Simulation summary

compound  space group  system  theory  remark  result
β-cristobalite SiO2  I-42d  neutral Si vacancy, 24-atom cell, O-rich  MACE-MPA-0+D3(BJ) (machine-learned potential)  -  E_form 7.03 eV
Al2CS  R3m  Br substituting for S, 1 in 7  DFT-HSE06  doubtful  total spin magnetic moment of the cell 0.250 μ_B; maximum spin magnetic moment on a single atom 0.006 μ_B